DFT results

- Ta3Ru3AgAl [Pmm2, #25]: HSE06 hybrid DFT E_form -0.10 eV per atom
- SnSi2C3 [P3m1, #156]: PET-MAD-S 1.6 (machine-learned potential) (remark: doubtful: it includes the strain energy of another functional's geometry) E_form 0.65 eV per atom
- Sc2VNiO6 [P21/c]: r2SCAN meta-GGA E_form -2.96 eV per atom
- Cr3AlB4 [Pmmm]: DFT (PBEsol) E_form -0.49 eV per atom